Simulation summary

compound; theory; remark; reaction energy for separately adsorbed reactants and products [eV]
the reaction OSiO* → SiO* + O* on Ru(0001); r²SCAN+rVV10//rev-vdW-DF2; not checked against measurements; -0.19
surface reaction Mo(cyclo[C(CHCH3)CHCHCHCHCH])_ads → Mo_ads + cyclo[C(CHCH3)CHCHCHCHCH]_ads on Mo(321); r²SCAN+rVV10//rev-vdW-DF2; this method puts whole depositions too far uphill; -0.25